Simulation summary

| crystal | symmetry | theory | net spin moment [μ_B/atom] |
|---|---|---|---|
| Sr2Bi3Sb3 | P4mm | r²SCAN+rVV10 | 0.0 |
| hexagonal ThH₂Br₂ | P6₃mc | optB86b-vdW | 0.0 |
| Cu2Ga2Te3S | Cm | r²SCAN+rVV10 | 0.0 |
| K2Zr2Sn2O7 | P-3 | r2SCAN meta-GGA | 0.0 |
| trigonal NaLi₂H₃ | P3̄m1 | r2SCAN meta-GGA | 0.0 |
| monoclinic TeO₂ | C2/c | DFT (PBEsol) | 0.0 |
| tetragonal Hf₄PdAg | P4/mmm | r2SCAN meta-GGA | 0.0 |
| La3Th | P4/mmm | r²SCAN+rVV10 | 0.0 |
| tetragonal AcTe₃S | P4/nmm | r²SCAN+rVV10 | 0.0 |
| orthorhombic ScFe₄Si₂ | Pnnm | r2SCAN meta-GGA | 0.0 |
| SnSiO4 | I41/amd | r2SCAN meta-GGA | 0.0 |
| hexagonal BaMo₃Te₃ | P6₃/m | r²SCAN+rVV10 | 0.0 |
| NbAlAs | P4/nmm | r2SCAN meta-GGA | 0.0 |
| K2NaPO4 | I-42m | r²SCAN+rVV10 | 0.0 |
| TlBi3O4Br2 | Amm2 | r2SCAN meta-GGA | 0.0 |
| tetragonal PbHfO₃ | I4cm | r2SCAN meta-GGA | 0.0 |
| cubic Na₆H₂TeS | Fm3̄m | r2SCAN meta-GGA | 0.0 |
| hexagonal TaVC₂ | P6₃/mmc | r2SCAN meta-GGA | 0.0 |
| monoclinic TcSiP | C2/m | r2SCAN meta-GGA | 0.0 |
| orthorhombic LaLuS₃ | Pnma | r2SCAN meta-GGA | 0.0 |
| K2Li(BF4)3 | P-3c1 | r²SCAN+rVV10 | 0.0 |
| orthorhombic TlCu₂Br₃ | Cmcm | r2SCAN meta-GGA | 0.0 |
| triclinic Ta₃Ru₄Ir₂B₆ | P1 | r2SCAN meta-GGA | 0.0 |
| tetragonal ThGeS | P4/nmm | r2SCAN meta-GGA | 0.0 |